Compound & Case & Method & Remark & Result \\
\hline
step H$_{2}$O* → OH* + H* on DMBD-precovered Ru(10$\bar{1}$5) (1.2 DMBD/nm²) & 1.69 nm² cell, dmbd: 2,3-dimethylbutadiene & r²SCAN+rVV10//rev-vdW-DF2 & the same calculation in rev-vdW-DF2 missed its lab check on clean surfaces' barriers; any barrier to entering the layer is left out & E$_{a}$,app (from the gas-phase reactant) -0.46 eV \\
reaction Mo((CH3)3CN)2(N(CH3)2)2* → Mo(CH3C(CH2)(CH3)N)((CH3)3CN)(N(CH3)2)2* + H* on Mo(321) precovered with 3.0 N(CH3)2 per nm² & 1.67 nm² cell & RPBE//rev-vdW-DF2 & any barrier to entering the layer is left out & E$_{a}$,app (from the gas-phase reactant) 6.38 eV \\
reaction Rh(EtCp)(chd)* → Rh(EtCp)* + chd* on Rh(211) precovered with 11.2 H per nm² & 1.78 nm² cell, chd: 1,3-cyclohexadiene & r²SCAN+rVV10//rev-vdW-DF2 & the same calculation in rev-vdW-DF2 missed its lab check on clean surfaces' barriers; the slab's lower magnetic state isn't used & E$_{a}$,app (from the gas-phase reactant) -3.45 eV; change in apparent activation energy relative to the clean surface, both measured from the gas phase 0.64 eV \\
the reaction Ir(CH2CHCHCH2)(Cp)* → Ir(Cp)* + CH2CHCHCH2* on Ir(111) precovered with 5.6 NH per nm² & 1.61 nm² cell & r²SCAN+rVV10//rev-vdW-DF2 & the same calculation in rev-vdW-DF2 missed its lab check on clean surfaces' barriers; the layer has a lower arrangement that the search missed; counts from the reactant's rearranged layer; the top may be too high, as its layer is in a higher form than the reactant's; the search may have missed a lower arrangement of the layer; DFT didn't follow the whole path & E$_{a}$,app (from the gas-phase reactant) 1.27 eV \\
RuCl2(CO)3* → RuCl2(CO)2* + CO* on Al-terminated RuAl(100) with 14.9 preadsorbed Al atoms/nm² & surface cell area 1.07 nm² & optB88-vdW//rev-vdW-DF2 & the same calculation in rev-vdW-DF2 missed its lab check on clean surfaces' barriers; the layer is metastable; only an estimate, as no saddle converged; further bonds break past the saddle & E$_{a}$,app (from the gas-phase reactant) -3.85 eV; change in apparent activation energy relative to the clean surface, both measured from the gas phase -0.06 eV \\